DFT results

Task: estimate the r²SCAN result for Y4Rh2InGe4 [C2/m].
Answer: ωp 2.39 eV, Fermi-surface rms average of vF 2.94 ×10⁵ m/s, ρλ 27.6 ×10⁻¹⁶ Ω m², minimum plasma frequency 1.98 eV, ωp,max 2.70 eV and figure of merit ρλ along the optimal transport axis 22.6 ×10⁻¹⁶ Ω m²

Q: What does r²SCAN give for Ba₂Zn₄In₃Ge [P4̄m2]?
A: The ωp is 4.40 eV, the Fermi-surface rms average of vF is 6.58 ×10⁵ m/s, the ρλ is 17.5 ×10⁻¹⁶ Ω m², the minimum plasma frequency is 2.99 eV, the ωp,max is 4.96 eV and the figure of merit ρλ along the optimal transport axis is 13.9 ×10⁻¹⁶ Ω m².

Q: What does r²SCAN give for HfTi₅Zn₆ [Immm]?
A: The ωp is 1.64 eV, the Fermi-surface rms average of vF is 2.50 ×10⁵ m/s, the ρλ is 48.2 ×10⁻¹⁶ Ω m², the minimum plasma frequency is 1.40 eV, the ωp,max is 1.83 eV and the figure of merit ρλ along the optimal transport axis is 38.9 ×10⁻¹⁶ Ω m².

Task: estimate the r²SCAN result for Y4RuAl [C2/c].
Answer: ωp 2.18 eV, Fermi-surface rms average of vF 2.38 ×10⁵ m/s, ρλ 26.1 ×10⁻¹⁶ Ω m², minimum plasma frequency 1.82 eV, ωp,max 2.57 eV and figure of merit ρλ along the optimal transport axis 19.4 ×10⁻¹⁶ Ω m²

Q: What does r²SCAN give for HfTaCo₂H₆ [Amm2]?
A: The ωp is 2.41 eV, the Fermi-surface rms average of vF is 2.58 ×10⁵ m/s, the ρλ is 23.9 ×10⁻¹⁶ Ω m², the minimum plasma frequency is 1.71 eV, the ωp,max is 2.84 eV and the figure of merit ρλ along the optimal transport axis is 18.1 ×10⁻¹⁶ Ω m².

Q: What does r²SCAN give for Y₄PSe₃ [Cmmm]?
A: The ωp is 3.84 eV, the Fermi-surface rms average of vF is 6.03 ×10⁵ m/s, the ρλ is 21.4 ×10⁻¹⁶ Ω m², the minimum plasma frequency is 3.49 eV, the ωp,max is 4.02 eV and the figure of merit ρλ along the optimal transport axis is 19.7 ×10⁻¹⁶ Ω m².

Task: estimate the r²SCAN result for CaScPt2Ga2 [P-3m1].
Answer: ωp 5.02 eV, Fermi-surface rms average of vF 5.80 ×10⁵ m/s, ρλ 12.2 ×10⁻¹⁶ Ω m², minimum plasma frequency 3.69 eV, ωp,max 5.57 eV and figure of merit ρλ along the optimal transport axis 10.3 ×10⁻¹⁶ Ω m²

Task: estimate the r²SCAN result for SrZrCu₄Al₂ [P6̄m2].
Answer: ωp 3.56 eV, Fermi-surface rms average of vF 4.83 ×10⁵ m/s, ρλ 20.7 ×10⁻¹⁶ Ω m², minimum plasma frequency 1.81 eV, ωp,max 4.16 eV and figure of merit ρλ along the optimal transport axis 15.6 ×10⁻¹⁶ Ω m²